Calculated properties

Ca incorporated on the Hf sublattice next to H in an interstitial position in monoclinic hafnia (space group P2₁/c) (charge 0, spin 1/2, about C1 symmetry, nucleus: Hf with 7 O at 2.07 to 2.16 Å, 2.07 Å from the atom with the most spin) was studied in r2SCAN on HSE06 geometries (remark: this charge is never the stable one; the isotropic part lacks core polarization), where its Hf-177 isotropic HFCC equals -21.6 MHz and its dipolar ¹⁷⁷Hf hyperfine coupling constant T (A∥ = a_iso + 2T) equals 0.79 MHz.